{"formula": "NiYSb", "sg": "F-43m, #216", "case": "As_Sb, at the defect's most favorable μ limit", "xc": "r²SCAN with HSE06 band edges", "formation energy (EF = Eg/2) [eV]": 0.67}
{"formula": "TaPbS2", "sg": "P6_3/mmc, #194", "xc": "r2SCAN", "enthalpy of formation [eV per atom]": -1.01}